DFT results

When Hf2Nb2TaTi3C8 in P1 is calculated with r2SCAN+SOC (remark: doubtful: it includes the strain energy of another functional's geometry), the energy of mixing from HfNbTi2C4 and HfNbTa2C4 in the C2/m structure is -13.62 meV/atom.